Simulation summary

GaSc4N5 [R-3m] | hybrid DFT (HSE06) | elastic constant C13: 95.48 GPa | elastic constant C33: 465.0 GPa | elastic constant C44: 122.2 GPa | ν (Hill average): 0.239 | polycrystalline longitudinal sound velocity: 9.147 km/s | transverse acoustic velocity v_T in polycrystalline form: 5.354 km/s
In2MgTe4 [I4/m] | DFT-PBEsol | elastic constant C13: 9.99 GPa | elastic constant C33: 54.48 GPa | elastic constant C44: 10.95 GPa | ν (Hill average): 0.234 | polycrystalline longitudinal sound velocity: 2.518 km/s | transverse acoustic velocity v_T in polycrystalline form: 1.484 km/s
ZnRb2O2 [I4/mmm] | DFT (LDA) | elastic constant C13: 33.08 GPa | elastic constant C33: 95.47 GPa | elastic constant C44: 1.34 GPa | ν (Hill average): 0.408 | polycrystalline longitudinal sound velocity: 3.423 km/s | transverse acoustic velocity v_T in polycrystalline form: 1.347 km/s
BiTlLi2Br6 [R-3] | DFT-PBEsol | elastic constant C13: 8.50 GPa | elastic constant C33: 20.86 GPa | elastic constant C44: 6.36 GPa | ν (Hill average): 0.278 | polycrystalline longitudinal sound velocity: 2.311 km/s | transverse acoustic velocity v_T in polycrystalline form: 1.282 km/s
Sb2CrO2S3 [I4/mmm] | DFT-PBEsol | elastic constant C13: 46.37 GPa | elastic constant C33: 162.0 GPa | elastic constant C44: 41.46 GPa | highest spin moment of any atom: 2.654 μB | ν (Hill average): 0.295 | polycrystalline longitudinal sound velocity: 5.320 km/s
PbCuTi2 [P4/mmm] | DFT-PBEsol | elastic constant C13: 103.4 GPa | elastic constant C33: 179.4 GPa | elastic constant C44: 90.77 GPa | ν (Hill average): 0.314 | polycrystalline longitudinal sound velocity: 4.569 km/s | transverse acoustic velocity v_T in polycrystalline form: 2.379 km/s
CaGeTe2 [R-3m] | DFT-PBEsol | elastic constant C13: 35.26 GPa | elastic constant C33: 77.71 GPa | elastic constant C44: 43.43 GPa | ν (Hill average): 0.239 | polycrystalline longitudinal sound velocity: 4.041 km/s | transverse acoustic velocity v_T in polycrystalline form: 2.365 km/s
GaCo2Sc3 [P4/mmm] | hybrid DFT (HSE06) | elastic constant C13: 52.37 GPa | elastic constant C33: 160.1 GPa | elastic constant C44: 80.16 GPa | highest spin moment of any atom: 1.649 μB | ν (Hill average): 0.182 | polycrystalline longitudinal sound velocity: 5.948 km/s
Li4CaP2 [R-3m] | DFT-PBEsol | elastic constant C13: 13.62 GPa | elastic constant C33: 95.50 GPa | elastic constant C44: 32.93 GPa | ν (Hill average): 0.166 | polycrystalline longitudinal sound velocity: 7.280 km/s | transverse acoustic velocity v_T in polycrystalline form: 4.607 km/s
Cu2CoCaO4 [P4/mmm] | DFT-PBEsol | elastic constant C13: 22.41 GPa | elastic constant C33: 78.67 GPa | elastic constant C44: 14.74 GPa | highest spin moment of any atom: 1.214 μB | ν (Hill average): 0.330
AlPtSr2 [R3m] | HISS | elastic constant C13: 12.00 GPa | elastic constant C33: 28.57 GPa | elastic constant C44: 4.07 GPa | ν (Hill average): 0.389 | polycrystalline longitudinal sound velocity: 2.615 km/s | transverse acoustic velocity v_T in polycrystalline form: 1.113 km/s
PdNi8 [I4/mmm] | DFT-PBEsol | elastic constant C13: 182.8 GPa | elastic constant C33: 306.1 GPa | elastic constant C44: 138.4 GPa | highest spin moment of any atom: 0.691 μB | ν (Hill average): 0.305 | polycrystalline longitudinal sound velocity: 6.062 km/s
RhLiS2 [R-3m] | DFT-PBEsol | elastic constant C13: 44.32 GPa | elastic constant C33: 77.10 GPa | elastic constant C44: 22.15 GPa | ν (Hill average): 0.307 | polycrystalline longitudinal sound velocity: 5.013 km/s | transverse acoustic velocity v_T in polycrystalline form: 2.646 km/s
MgAg2GeTe4 [I-4] | DFT (r2SCAN) | elastic constant C13: 36.54 GPa | elastic constant C33: 52.68 GPa | elastic constant C44: 19.10 GPa | ν (Hill average): 0.351 | polycrystalline longitudinal sound velocity: 3.358 km/s | transverse acoustic velocity v_T in polycrystalline form: 1.611 km/s
InAl6P7 [R3m] | DFT (r2SCAN) | elastic constant C13: 44.78 GPa | elastic constant C33: 172.8 GPa | elastic constant C44: 42.38 GPa | ν (Hill average): 0.265 | Vickers hardness (empirical model): 7.298 GPa | polycrystalline longitudinal sound velocity: 7.408 km/s
Pb3MgSe3Te [R3m] | DFT-PBEsol | elastic constant C13: 15.65 GPa | elastic constant C33: 22.33 GPa | elastic constant C44: 13.21 GPa | ν (Hill average): 0.328 | polycrystalline longitudinal sound velocity: 2.461 km/s | transverse acoustic velocity v_T in polycrystalline form: 1.246 km/s